First-principles data

A surface N atom (bonded to 3 Si, and to Hf of the adsorbate; 0.2 Å above the adsorbate-free surface's top heavy atom) beside reacted Hf(NMe2)4 (split into C6H17HfN3 (on N and Si), H (on N) and C2H6N (on Si)) on clean β-Si3N4(10-10) surface (coverage = 0.76/nm2) was studied in r2SCAN ΔSCF on r2SCAN+rVV10 geometries (remark: its lab check passed, but had no case like this; other products may be lower), where its BE(N 1s) relative to E_vac of the surface prior to adsorption (single-line experimental calibration) equals 404.54 eV, its ΔBE(N 1s) vs. the substrate peak equals 1.03 eV, its initial-state term of ΔE_B(N 1s) relative to the substrate line equals 1.22 eV and its core-hole screening contribution to the N 1s BE shift relative to the substrate signal equals -0.19 eV.
Within r2SCAN ΔSCF on r2SCAN+rVV10 geometries, an N atom (in C6H16HfN2; bonded to 2 C and Hf) of the adsorbed product of the step O-H* + O-Hf(NEtMe)3* → (O)2Hf(NEtMe)2* + HNEtMe (earlier: Hf(NEtMe)4 binds at O-H and loses NEtMe as HNEtMe) on hydroxyl-covered monoclinic ZrO2(001) with a bridging OH density of 7.5 × 10¹⁴ cm⁻² (coverage = 0.93/nm2) (remark: its lab check passed, but had no case like this; the product may have lower forms) is found to have a BE(N 1s) relative to E_vac of the surface prior to adsorption (single-line experimental calibration) of 402.57 eV.
An N atom (in C6H18N3Sn; bonded to 2 C and Sn; one of 2 alike) of reacted Sn(NMe2)4 (split into C6H18N3Sn (on Cu) and C2H6N (on Cu)) on pristine copper (100) substrate (coverage = 0.99/nm2) was studied in PBEsol ΔSCF on r2SCAN+rVV10 geometries (remark: its lab check passed, but had no case like this; other products may be lower), where its N 1s binding energy (referenced to the Fermi level, calibrated to one measured line) equals 397.71 eV.
Within r2SCAN ΔSCF on r2SCAN+rVV10 geometries, an N atom (in C2H7Cl2HfN2; bonded to H, N and Hf) of the adsorbed product of the step O-HfCl3* + Me2NNH2 → O-HfCl2(NHNMe2)* + HCl (earlier: HfCl4 binds at O-H and loses Cl as HCl) on α-cristobalite SiO2(101) surface with 4.9 single silanol groups per nm² (coverage = 0.61/nm2) (remark: its lab check passed, but had no case like this; the product may have lower forms) is found to have a BE(N 1s) relative to E_vac of the surface prior to adsorption (single-line experimental calibration) of 404.06 eV.
Within r2SCAN ΔSCF on r2SCAN+rVV10 geometries, an N atom (bonded to N and O) of intact adsorbed N2O on fluorinated (001)-oriented m-HfO2 slab with 7.6 bridge-bonded F atoms per nm² (coverage = 0.95/nm2) (remark: its lab check passed, but had no case like this; one of several forms of this termination; the surface is metastable, as it has a lower form; less sure, as electrons probably drifted into a level that the hole pulls down) is found to have a BE(N 1s) relative to E_vac of the surface prior to adsorption (single-line experimental calibration) of 411.73 eV.
An N atom (bonded to 3 C and Al) of intact adsorbed AlH3(NEtMe2) on hydroxylated α-Al2O3(0001) slab carrying 15.3 bridging OH groups per square nanometer of surface (coverage = 0.73/nm2) was studied in PBEsol ΔSCF on r2SCAN+rVV10 geometries (remark: its lab check passed, but had no case like this), where its BE(N 1s) relative to E_vac of the surface prior to adsorption (single-line experimental calibration) equals 404.86 eV.
Within HSE06 ΔSCF on r2SCAN+rVV10 geometries, a surface N atom (bonded to 3 Ga, and to Si of the adsorbate; 0.1 Å above the adsorbate-free surface's top heavy atom) beside reacted SiHMe3 (split into C2H7Si (on N) and CH3 (on Ga)) on bare GaN(10-10) (coverage 1.01 per nm²) (remark: its lab check passed, but had no case like this; other products may be lower) is found to have a BE(N 1s) relative to E_vac of the surface prior to adsorption (single-line experimental calibration) of 402.37 eV and a ΔBE(N 1s) vs. the substrate peak of 0.58 eV.
Within r2SCAN ΔSCF on r2SCAN+rVV10 geometries, an N atom (in C6H18N3Zr; bonded to 2 C and Zr) of the adsorbed product of the step Zr(NMe2)4 → Zr(NMe2)3* + NMe2* on clean TiN(100) (coverage = 0.86/nm2) (remark: its lab check passed, but had no case like this; the program warned about the relaxation's electronic state; the product may have lower forms; the hole is probably overscreened in this small cell) is found to have a N 1s binding energy (referenced to the Fermi level, calibrated to one measured line) of 398.99 eV, a ΔBE(N 1s) vs. the substrate peak of 1.77 eV and a core-hole screening contribution to the N 1s BE shift relative to the substrate signal of 1.28 eV.
Within PBEsol ΔSCF on r2SCAN+rVV10 geometries, a surface N atom (bonded to 3 Al, and to Mg of the adsorbate; 1.7 Å below the adsorbate-free surface's top heavy atom) beside the adsorbed product of the step N-H* + MgCp2 → N-Mg(C5H5)* + CpH on AlN (10-10) face with all top aluminum sites singly occupied by NH2 and all top nitrogen sites singly occupied by hydrogen (coverage = 1.08/nm2) (remark: its lab check passed, but had no case like this; the product may have lower forms) is found to have a BE(N 1s) relative to E_vac of the surface prior to adsorption (single-line experimental calibration) of 400.63 eV and a ΔBE(N 1s) vs. the substrate peak of -0.31 eV.
An N atom (bonded to 2 C and Si) of intact adsorbed SiH2(NMe2)2 on pristine molybdenum (110) substrate (coverage = 0.89/nm2) was studied in r2SCAN ΔSCF on r2SCAN+rVV10 geometries (remark: its lab check passed, but had no case like this), where its N 1s binding energy (referenced to the Fermi level, calibrated to one measured line) equals 398.40 eV.
Within r2SCAN ΔSCF on r2SCAN+rVV10 geometries, an N atom (bonded to 2 C and Hf) of intact adsorbed Hf(NEt2)4 on pristine ruthenium (0001) substrate (coverage = 0.63/nm2) (remark: its lab check passed, but had no case like this; the hole is probably overscreened in this small cell; a charge-transfer final state, so the main line may lie higher) is found to have a N 1s binding energy (referenced to the Fermi level, calibrated to one measured line) of 397.80 eV.
Within PBEsol ΔSCF on r2SCAN geometries, an N atom (bonded to 6 Ti at 2.13 to 2.17 Å; 3.0 Å from the defect's centre; 3.5 Å into the electrode from the electrode's outer plane that the polarization points towards) at O on N's site (3.5 Å into the electrode from the electrode's outer plane that the polarization points towards) in a stack of o-phase Hf0.5Zr0.5O2 MIM stack with TiN(111) as both electrodes (remark: atoms' shifts narrowly missed their lab check; one small model of the interface; the stack's own moments are left out) is found to have a N 1s BE (vs. E_F, calibrated to one measured line) of 397.37 eV, a ΔBE of N 1s (reference: mean line inside the electrode, defect absent) of 0.05 eV, an initial-state component of the N 1s binding-energy shift, referenced to the average peak position inside the electrode in the defect-free structure of 0.04 eV and a final-state contribution to the N 1s core-level shift relative to the mean line inside the electrode without the defect of 0.01 eV.
An N atom (in H3N2; bonded to 2 H and N, and to Zn of the surface; donating an H bond to O) of the adsorbed product of the step OH* + N2H4 → NHNH2* + H2O on hydroxylated wurtzite ZnO(0001), with 5.6 bridging OH per nm² (coverage 0.92 per nm²) was studied in PBEsol ΔSCF on r2SCAN+rVV10 geometries (remark: the slab has an unscreened polarization field; the slab's own field lowers the top's lines by roughly 0.2 eV against the substrate's; the product may have lower forms), where its BE(N 1s) relative to E_vac of the surface prior to adsorption (single-line experimental calibration) equals 403.47 eV.
Within r2SCAN ΔSCF, an N atom (bonded to 5 Ti at 2.04 to 2.08 Å; 2.2 Å from the defect's centre; 4.2 Å into the electrode from the electrode's other outer plane) at a Ti vacancy (4.2 Å into the electrode from the electrode's outer plane) in a stack of monoclinic HfO2(010) between TiN(001) electrodes (remark: atoms' shifts narrowly missed their lab check; one small model of the interface; the stack has a lower, rebuilt form) is found to have a N 1s BE (vs. E_F, calibrated to one measured line) of 396.53 eV and a ΔBE of N 1s (reference: mean line inside the electrode, defect absent) of -0.50 eV.
An N atom (in C8H21N2Si; bonded to H, C and Si, and to Cu of the surface) of reacted SiH2(NHtBu)2 (split into C8H21N2Si (on Cu and O) and OH (with O from the slab, with no bond to the surface)) on bare Cu2O(111) (coverage 0.81 per nm²) was studied in PBEsol ΔSCF on r2SCAN+rVV10 geometries (remark: its lab check passed, but had no case like this; another termination may be more stable; the surface is metastable, as it has a lower form; includes a rearrangement of the slab; other products may be lower), where its BE(N 1s) relative to E_vac of the surface prior to adsorption (single-line experimental calibration) equals 404.59 eV.